{"compound": "HfSSe", "space_group": "P63mc", "method": "HSE06@PBE", "calculated band gap [eV]": 1.35}
{"compound": "defect chalcopyrite cadmium gallium selenide", "method": "HSE06@PBE", "calculated band gap [eV]": 2.11, "experiment": "band gap 2.43 eV (defect chalcopyrite, 298 K)"}
{"compound": "CrW2S6O3", "space_group": "Cmmm", "system": "fixed W2MoS6O3 cell", "method": "DFT-r2SCAN", "remark": "doubtful", "calculated band gap [eV]": 0.00}
{"compound": "PbSn2", "space_group": "P2", "method": "DFT-r2SCAN", "calculated band gap [eV]": 0.00}
{"compound": "Sn2GeSi3N8", "space_group": "Pm", "method": "DFT-r2SCAN", "calculated band gap [eV]": 2.27}
{"compound": "zinc-blende SiGe", "space_group": "F-43m", "method": "DFT-HSE06", "calculated band gap [eV]": 1.17, "experiment": "Si0.5Ge0.5 (alloy, amorphous): optical gap 1.45 eV (film, hydrogenated a-Si,Ge:H, about 50 at.% Ge, glow discharge, Tauc plot)"}
{"compound": "Si3Ge3N8", "space_group": "Pm", "system": "(010) in-plane biaxial strain of +2.25%", "method": "HSE06@PBE", "calculated band gap [eV]": 4.14}
{"compound": "CdZnTe2", "space_group": "P-4m2", "system": "(001) in-plane biaxial strain of +3.6%", "method": "DFT (LDA)", "calculated band gap [eV]": 0.75}
{"compound": "Ga2TeSe", "system": "atomically thin sheet", "method": "DFT (LDA)", "calculated band gap [eV]": 1.63}
{"compound": "AgNi", "space_group": "P4/mmm", "system": "+1.2% uniaxial strain along [001]", "method": "LDA (VWN)", "calculated band gap [eV]": 0.00}
{"compound": "NiRhCo2P2", "space_group": "P-62m", "method": "DFT-r2SCAN", "calculated band gap [eV]": 0.00}
{"compound": "Co2MoTi", "space_group": "Fm-3m", "method": "DFT-r2SCAN", "calculated band gap [eV]": 0.00}
{"compound": "cubic perovskite cesium cadmium fluoride", "system": "uniaxially strained by -1% along [110]", "method": "PBE0@PBE", "calculated band gap [eV]": 6.15}
{"compound": "ReSn3S8", "space_group": "P-6m2", "method": "LDA (VWN)", "calculated band gap [eV]": 0.00}
{"compound": "Zr2BiKSe6", "space_group": "P4/mmm", "method": "DFT (LDA)", "calculated band gap [eV]": 0.00}
{"compound": "chalcopyrite MgSnAs2", "space_group": "I-42d", "method": "GLLB-SC", "calculated band gap [eV]": 1.36}